formula; symmetry; theory; mean electron effective mass [electron masses]
Mg3Zn2S4Te; P1; r2SCAN; 0.23